Simulation summary

Hg2As3Br (space group C2/c) was studied in r2SCAN+rVV10, where its theoretical Kane parameter Ep for the transition across the lowest direct bandgap equals 2.29 eV.
Within DFT-r2SCAN, SrSiN2 (space group Cmce) is found to have a magnetic moment of 0.00 μB/atom.
Li2ZnGa2 (space group R-3m) was studied in r2SCAN, for the best-conducting or the mean polarisation, where its Epl of the lowest plasmon mode (best-conducting or average polarization) equals 13.16 eV.
Cu3Ga5 (space group I4/mcm) was studied in DFT-r2SCAN, where its ρ_calc equals 7.48 g/cm^3, its crystal binding energy relative to isolated atoms equals 3.14 eV atom⁻¹ and its density of states at the Fermi level equals 0.346 per eV per atom.
Within r2SCAN+rVV10, RbReO2Cl4 (space group P1) (without spin polarization) is found to have a volume per atom of 24.4 Å³/atom.
ZnI2 (space group I-42d) was studied in DD-r2SCANH with spin-orbit coupling, where its theoretical bandgap equals 4.54 eV. Measurements on ZnI2 (I41/acd) find a band gap of 4.75 eV.
AuHgP (space group F-43m) was studied in r2SCAN+rVV10, where its formation energy from the elements equals 0.36 eV atom⁻¹.
Within DFT-HSE06, CsPb2ClF4 (space group P4mm) is found to have a theoretical minimum direct energy gap of 5.27 eV.